Computed values

Ru(cyclo[C(CHCH3)CHCHCHCH]) adsorbed on Al-terminated RuAl(100) precovered with 7.4 Al per nm², cell cross-section 1.07 nm^2
functional: rev-vdW-DF2
shortest Ru–Al bond length between adsorbate and surface: 2.47 Å
shortest C–Al bond length between adsorbate and surface: 2.09 Å
length of the longest C-C bond within the adsorbed species: 1.52 Å
maximum Ru-C bond length within the adsorbate: 2.27 Å